Calculated properties

r²SCAN predicts that orthorhombic AuP2 (space group Cmmm) has a CIELAB lightness L* of 71, an a* coordinate in CIELAB color space of 3, a CIELAB b* of 9 and a chroma C* of 10.
r²SCAN gives rhombohedral Mn2Rh4GaGe (space group R-3m) a CIELAB lightness L* of 75, an a* coordinate in CIELAB color space of 0.00, a CIELAB b* of 4 and a chroma C* of 4.
r²SCAN predicts that rhombohedral LaAu4InAl2 (space group R-3m) has a CIELAB lightness L* of 83, an a* coordinate in CIELAB color space of -1, a CIELAB b* of -4 and a chroma C* of 5.
r²SCAN predicts that Pd2In (space group C2/m) has a CIELAB lightness L* of 81, an a* coordinate in CIELAB color space of 0.00, a CIELAB b* of 7 and a chroma C* of 7.
r²SCAN predicts that tetragonal NbV2Mn3 (space group P4/mmm) has a CIELAB lightness L* of 80, an a* coordinate in CIELAB color space of 1, a CIELAB b* of 5 and a chroma C* of 5.
r²SCAN gives Pt2SnSb3 (space group Pm) a CIELAB lightness L* of 78, an a* coordinate in CIELAB color space of 0.00, a CIELAB b* of -4 and a chroma C* of 4.
r²SCAN gives monoclinic Pd4B (space group C2/c) a CIELAB lightness L* of 81, an a* coordinate in CIELAB color space of 0.00, a CIELAB b* of 7 and a chroma C* of 7.
r²SCAN gives Hf4TiIn3 (space group P4/mmm) a CIELAB lightness L* of 75, an a* coordinate in CIELAB color space of 0.00, a CIELAB b* of -1 and a chroma C* of 1.
r²SCAN gives Li2Ti2Ir2GaSi (space group P-4m2) a CIELAB lightness L* of 78, an a* coordinate in CIELAB color space of -2, a CIELAB b* of -4 and a chroma C* of 4.
r²SCAN gives orthorhombic NbPt5 (space group Cmmm) a CIELAB lightness L* of 84, an a* coordinate in CIELAB color space of -1, a CIELAB b* of -1 and a chroma C* of 2.
r²SCAN predicts that ScCu8In3 (space group R3m) has a CIELAB lightness L* of 85, an a* coordinate in CIELAB color space of 1, a CIELAB b* of 5 and a chroma C* of 5.
r²SCAN predicts that Pd3AgAu12 (space group P4/mmm) has a CIELAB lightness L* of 80, an a* coordinate in CIELAB color space of 3, a CIELAB b* of 1 and a chroma C* of 3.
r²SCAN gives monoclinic Y6N3SeS2 (space group C2/m) a CIELAB lightness L* of 56, an a* coordinate in CIELAB color space of 24, a CIELAB b* of 27 and a chroma C* of 36.
r²SCAN gives Y6GaSe5 (space group C2/m) a CIELAB lightness L* of 61, an a* coordinate in CIELAB color space of 2, a CIELAB b* of 0.00 and a chroma C* of 2.
r²SCAN predicts that ScCu8Zn4 (space group I4/mmm) has a CIELAB lightness L* of 84, an a* coordinate in CIELAB color space of 8, a CIELAB b* of 4 and a chroma C* of 9.
r²SCAN predicts that hexagonal Fe2P (space group P-62m) has a CIELAB lightness L* of 78, an a* coordinate in CIELAB color space of 3, a CIELAB b* of 1 and a chroma C* of 3.
r²SCAN gives monoclinic Ca2AgGaN (space group P21/m) a CIELAB lightness L* of 77, an a* coordinate in CIELAB color space of 0.00, a CIELAB b* of 4 and a chroma C* of 4.
r²SCAN gives Y12Cu6Al (space group Im-3) a CIELAB lightness L* of 78, an a* coordinate in CIELAB color space of 0.00, a CIELAB b* of 2 and a chroma C* of 2.
r²SCAN predicts that rhombohedral Sc8NSe4S3 (space group R-3m) has a CIELAB lightness L* of 65, an a* coordinate in CIELAB color space of 10, a CIELAB b* of 19 and a chroma C* of 22.
r²SCAN predicts that hexagonal MgHfZn4 (space group P6/mmm) has a CIELAB lightness L* of 78, an a* coordinate in CIELAB color space of -2, a CIELAB b* of 6 and a chroma C* of 6.
r2SCAN+rVV10 gives monoclinic Nb2NiSe4S2 (space group C2/m) a CIELAB lightness L* of 67, an a* coordinate in CIELAB color space of -1, a CIELAB b* of 2 and a chroma C* of 2.
r²SCAN gives monoclinic SrIr2In2 (space group P21/m) a CIELAB lightness L* of 81, an a* coordinate in CIELAB color space of 1, a CIELAB b* of 5 and a chroma C* of 5.
r²SCAN gives orthorhombic Ba3Ag9Zn2 (space group Immm) a CIELAB lightness L* of 83, an a* coordinate in CIELAB color space of 2, a CIELAB b* of 2 and a chroma C* of 2.
r²SCAN gives Ca2Ga3Al5 (space group Ibam) a CIELAB lightness L* of 82, an a* coordinate in CIELAB color space of -1, a CIELAB b* of -3 and a chroma C* of 3.